1. Hf3NbC2Si2 [P3m1, trigonal]: r2SCAN phonon-limited in-plane resistivity ρab at room temperature 40.91 uOhm cm, phonon-limited electrical resistivity ρc at room temperature 63.59 uOhm cm, total EPC strength λ 0.798, electron mean free path λ (300 K) 3.404 nm
2. yttrium aluminum nitride Y3AlN [Pm-3m, cubic], +0.8% equibiaxial strain in (111): PBEsol phonon-limited in-plane resistivity ρab at room temperature 23.78 uOhm cm, phonon-limited electrical resistivity ρc at room temperature 23.51 uOhm cm, total EPC strength λ 0.207, electron mean free path λ (300 K) 9.956 nm
3. Y2TeS [P63/mmc]: r2SCAN phonon-limited in-plane resistivity ρab at room temperature 28.23 uOhm cm, phonon-limited electrical resistivity ρc at room temperature 81.87 uOhm cm, total EPC strength λ 0.160, electron mean free path λ (300 K) 14.19 nm
4. V2GaN [P63/mmc]: r2SCAN phonon-limited in-plane resistivity ρab at room temperature 26.04 uOhm cm, phonon-limited electrical resistivity ρc at room temperature 80.56 uOhm cm, total EPC strength λ 0.644, electron mean free path λ (300 K) 3.117 nm